Computed values

Formula, Symmetry, System, Functional, Remark, Result
Al3N4Y, No. 8, "rhodium-for-aluminum substitution (RhAl), an ordered alloy, on the 2a site with 4 N neighbours at a mean 1.95 Å", r2SCAN meta-GGA, this charge state isn't settled, Bader charge of the Rh atom (defect charge 0) 0.79 e; Bader charge of the Rh atom (defect charge -1) 0.61 e; Bader charge of the Rh atom (defect charge -2) 0.24 e
BiSbTe3, No. 10, "rhodium-for-antimony substitution (RhSb), an ordered alloy", r2SCAN+rVV10, -, Bader charge of the Rh atom (defect charge 0) -0.01 e
S3SeZn4, No. 215, "rhodium-for-zinc substitution (RhZn), an ordered alloy", r2SCAN meta-GGA, -, Bader charge of the Rh atom (defect charge +2) 0.59 e; Bader charge of the Rh atom (defect charge 0) 0.56 e; Bader charge of the Rh atom (defect charge -1) 0.32 e